Computed values

When polar orthorhombic (Pca21) Hf0.5Zr0.5O2 with Ga on 12.5% of the cation sites and Ta on 12.5% of the cation sites (stress-free, one quasi-random Hf12Zr12Ga4Ta4O64 cell, single domain, axis 1 the long one and 3 along the polarization as counted from fluorite) is calculated with PBEsol (remark: not checked against measurements; uncertain, as one strain is very soft), the d31 is -10.8 pm/V, the d32 is -2.5 pm/V, the d15 is -7.8 pm/V and the d24 is 12.5 pm/V.
When wurtzite GaN with B on 20.8% of the cation sites (stress-free, one quasi-random Ga38B10N48 cell, single domain) is calculated with r2SCAN+rVV10 (remark: this method missed its lab check), the d31 is -0.9 pm/V and the d15 is -2.2 pm/V.
We ran r2SCAN+rVV10 on polar orthorhombic Hf₀.₅Zr₀.₅O₂ whose cation sites are 12.5% Y and 6.25% Ce, with 3.12% of the O sites vacant to compensate (σ = 0, Hf₁₃Zr₁₃Y₄Ce₂O₆₂ SQS (one configuration), monodomain, direction 1 = longest axis, direction 3 = +P defined from the fluorite structure) (remark: not checked against measurements; the polar phase is strongly distorted; a more distorted form of the stress-free polar phase is lower) and found that its d31 is 2.1 pm/V, its d32 is -1.2 pm/V, its d15 is 2.4 pm/V and its d24 is 12.2 pm/V.
When polar orthorhombic (Pca21) Hf0.75Zr0.25O2 with La on 12.5% of the cation sites and compensating vacancies on 3.12% of the O sites (stress-free, one quasi-random Hf21Zr7La4O62 cell, single domain, axis 1 the long one and 3 along the polarization as counted from fluorite) is calculated with PBEsol (remark: not checked against measurements; uncertain, as one strain is very soft), the d31 is -2.5 pm/V, the d32 is -4.1 pm/V, the d15 is 1.7 pm/V and the d24 is 8.1 pm/V.
When wurtzite AlN containing 41.7 at.% scandium relative to total cations (stress-free, Al₂₈Sc₂₀N₄₈ SQS supercell, one configuration, monodomain) is calculated with LDA (remark: uncertain, as one strain is very soft), the d31 is -32.5 pm/V and the d15 is -1.9 pm/V.
When polar orthorhombic (Pca21) Hf₀.₅Zr₀.₅O₂ with Cd on 9.38% of the cation sites and compensating vacancies on 4.69% of the O sites (σ = 0, Zr₁₅Hf₁₄Cd₃O₆₁ SQS (one configuration), monodomain, direction 1 = longest axis, direction 3 = +P defined from the fluorite structure) is calculated with HSE06 (remark: not checked against measurements; the polar phase is strongly distorted; a more distorted form of the stress-free polar phase is lower), the d31 is 2.8 pm/V, the d32 is -4.0 pm/V, the d15 is 16.1 pm/V and the d24 is 18.0 pm/V.
When wurtzite GaN co-doped with Li (12.5% of cation sites) and Nb (12.5% of cation sites) (stress-free, Ga₃₆Li₆Nb₆N₄₈ SQS supercell, one configuration, monodomain) is calculated with HSE06 (remark: the same calculation in r2SCAN+rVV10 missed its lab check), the d31 is -1.0 pm/V and the d15 is -2.0 pm/V.
When polar orthorhombic (Pca21) ZrO2 with Ba on 6.25% of the cation sites and W on 6.25% of the cation sites (stress-free, one quasi-random Zr28Ba2W2O64 cell, single domain, axis 1 the long one and 3 along the polarization as counted from fluorite) is calculated with r2SCAN (remark: not checked against measurements; the polar phase is strongly distorted; uncertain, as one strain is very soft), the d31 is -24.3 pm/V, the d32 is 8.0 pm/V, the d15 is -12.4 pm/V and the d24 is 49.6 pm/V.
We ran HSE06 on polar orthorhombic (Pca21) Hf0.5Zr0.5O2 with Lu on 12.5% of the cation sites and compensating vacancies on 3.12% of the O sites (stress-free, one quasi-random Hf14Zr14Lu4O62 cell, single domain, axis 1 the long one and 3 along the polarization as counted from fluorite) (remark: not checked against measurements) and found that its d31 is 1.5 pm/V, its d32 is -2.9 pm/V, its d15 is 3.1 pm/V and its d24 is 8.9 pm/V.
We ran LDA on wurtzite GaN co-doped with Li (8.33% of cation sites) and P (8.33% of cation sites) (stress-free, Ga₄₀Li₄P₄N₄₈ SQS supercell, one configuration, monodomain) (remark: the same calculation in r2SCAN+rVV10 missed its lab check) and found that its d31 is -1.6 pm/V and its d15 is -3.4 pm/V.
We ran r2SCAN on wurtzite GaN co-doped with Ca (16.7% of cation sites) and Si (16.7% of cation sites) (stress-free, Ga₃₂Ca₈Si₈N₄₈ SQS supercell, one configuration, monodomain) (remark: the same calculation in r2SCAN+rVV10 missed its lab check) and found that its d31 is -1.9 pm/V and its d15 is -3.7 pm/V.
We ran r2SCAN on wurtzite GaN co-doped with Li (12.5% of cation sites) and Ta (12.5% of cation sites) (stress-free, Ga₃₆Li₆Ta₆N₄₈ SQS supercell, one configuration, monodomain) (remark: the same calculation in r2SCAN+rVV10 missed its lab check) and found that its d31 is -1.0 pm/V and its d15 is -2.2 pm/V.